First-principles data

We ran TASK on interstitial O near the interface of amorphous SiO2 on amorphous InGaZnO4 (1.8 Å into the amorphous SiO2 from interface 1, bonded to 2 Si at charge +2, bonded to 2 Si at charge -2) (remark: one site in one model; includes a wider rearrangement of the stack; the defect moves or rebonds away from this site; not converged with the cell's size; the same calculation in HSE06 missed its lab check) and found that its effective correlation energy U_eff at charge state 0 is 1.14 eV.
We ran HISS on the oxygen vacancy near the interface between HfO₂ and In-terminated InP(001) (3.3 Å into the amorphous HfO2 from interface 1, the upper cation-terminated (001) face of InP against HfO2, at a site bonded to 4 Hf) (remark: one site in one model; not converged with the cell's size; a lower structure may be missing; the same calculation in HSE06 missed its lab check) and found that its effective correlation energy U_eff at charge state +1 is -2.85 eV.
We ran TASK on C_i near SiO₂ on polar-face 4H-SiC (model 3) (a-SiO₂ on 4H-SiC(0001̄) (carbon face), 0.6 Å from interface 2 into the amorphous layer, 1 C + 1 O neighbours for q = +2, 1 C + 1 H + 1 O + 1 Si neighbours for q = -2) (remark: one site in one model; includes a wider rearrangement of the stack; the same calculation in HSE06 missed its lab check) and found that its effective correlation energy U_eff at charge state +1 is -0.69 eV.
We ran TASK on In-for-P substitution near the interface of Al₂O₃ with In-terminated InP(001) (7.8 Å into the InP from interface 2, the lower cation-terminated (001) face of InP against Al2O3, at a site bonded to 4 In) (remark: one site in one model; includes a wider rearrangement of the stack; the same calculation in HSE06 missed its lab check) and found that its effective correlation energy U_eff at charge state +2 is 0.36 eV.
We ran HISS on interstitial O near the a-Hf₀.₅Zr₀.₅O₂/a-SiO₂ interface (4.0 Å into the amorphous Hf₀.₅Zr₀.₅O₂ layer from interface #1, charge-+2 geometry bonded to 3 Hf + 1 O, charge--2 geometry bonded to 1 Hf + 1 Si) (remark: one site in one model; includes a wider rearrangement of the stack; the defect moves or rebonds away from this site; not converged with the cell's size; its depth differs with its charge; the same calculation in HSE06 missed its lab check) and found that its effective correlation energy U_eff at charge state 0 is 2.23 eV and its effective correlation energy U_eff at charge state -1 is -1.38 eV.
We ran r2SCAN meta-GGA on an O vacancy near the interface of amorphous La2O3 on amorphous HfO2 (0.5 Å into the amorphous La2O3 from interface 1, at a site bonded to 1 Hf + 3 La) (remark: one site in one model; the same calculation in HSE06 missed its lab check) and found that its effective correlation energy U_eff at charge state 0 is 0.45 eV and its effective correlation energy U_eff at charge state -1 is 0.34 eV.
When a Ga vacancy near the interface of Al2O3 on Ga-terminated GaAs(001) (9.0 Å into the GaAs from interface 2, the lower cation-terminated (001) face of GaAs against Al2O3, at a site bonded to 4 As) is calculated with HSE06 hybrid DFT (remark: one site in one model; this method missed its lab check), the effective correlation energy U_eff at charge state -2 is 0.35 eV.
When an O-vacancy defect near the HfO₂(100) (orthorhombic)/SiO₂ (amorphous) interface (0.3 Å from interface 2 on the o-HfO₂ side, site with 2 Hf and 1 Si neighbours) is calculated with HSE06 hybrid DFT (remark: one site in one model; this method missed its lab check), the effective correlation energy U_eff at charge state -1 is 0.34 eV.
When Ga vacancy (V_Ga) near the heterojunction of pseudomorphic Al₀.₅Ga₀.₅N with GaN(0001) (Ga-polar (0001) GaN/Al₀.₅Ga₀.₅N interface 1, 1.6 Å into the Al₀.₅Ga₀.₅N, site with 4 N bonds) is calculated with HSE06 hybrid DFT (remark: one site in one model; this method missed its lab check), the effective correlation energy U_eff at charge state -1 is 0.38 eV and the effective correlation energy U_eff at charge state -2 is 0.42 eV.
When the arsenic vacancy near the interface between Al₂O₃ and In-terminated InAs(001) (8.2 Å into the InAs from interface 2, the lower cation-terminated (001) face of InAs against Al2O3, at a site bonded to 4 In) is calculated with r2SCAN meta-GGA (remark: one site in one model; a charge may be bound only by the small cell; the same calculation in HSE06 missed its lab check), the effective correlation energy U_eff at charge state -1 is 0.70 eV.
When a Si vacancy near the interface between SiO₂ and relaxed Si₀.₂₅Ge₀.₇₅(001) (8.0 Å deep in Si₀.₂₅Ge₀.₇₅ from interface 1, site coordinated by 3 Ge and 1 Si) is calculated with HISS (remark: one site in one model; includes a wider rearrangement of the stack; the carrier is trapped on other atoms nearby; not converged with the cell's size; the same calculation in HSE06 missed its lab check), the effective correlation energy U_eff at charge state 0 is 0.28 eV.
When Ga_Si near the SiO₂/GaN polar-face interfaces (a-SiO₂/GaN(0001̄) N-face, interface 2, 1.3 Å into the a-SiO₂, site bonded to 1 N and 3 O) is calculated with HSE06 hybrid DFT (remark: one site in one model; involves a charge at which the stack's own anions bond to each other; this method missed its lab check), the effective correlation energy U_eff at charge state 0 is -0.85 eV.